Simulation summary

monoclinic PbUTe2O8 (#14) by r2SCAN+rVV10 -> electron effective mass for density of states calculations 20 m_0, effective conduction band density of states (300 K) 2.2e+21 cm⁻³, spacing of the two lowest CBs 0.00 eV, hole effective mass 6.3 m_0, m_h* (DOS) 6.6 m_0, VB effective density of states at room temperature 4.2e+20 cm⁻³
tetragonal LiBa2Ag3Sb4 (#115) by r2SCAN+rVV10 -> EFG tensor eigenvalue V_zz for Li -0.03 ×10²¹ V/m², EFG tensor eigenvalue V_zz for Ba 4.46 ×10²¹ V/m², asymmetry parameter of the electric field gradient at Ba 0.10, magnitude of e²qQ/h at the Ba site 25.4 MHz, highest zero-field quadrupole resonance frequency of the Ba nuclei 12.7 MHz
tetragonal VFe4Ir15 (#123) by DFT (r2SCAN) -> mean net atomic charge of V from Bader analysis 1.42 e, mean net atomic charge of Fe from Bader analysis 0.91 e, mean net atomic charge of Ir from Bader analysis -0.34 e
tetragonal Ta4Ir5 (#139) by DFT (r2SCAN) (remark: elastically unstable) -> stiffness coefficient c11 260 GPa, stiffness coefficient c12 410 GPa, stiffness coefficient c13 239 GPa, stiffness coefficient c33 402 GPa, stiffness coefficient c44 196 GPa, stiffness coefficient c66 139 GPa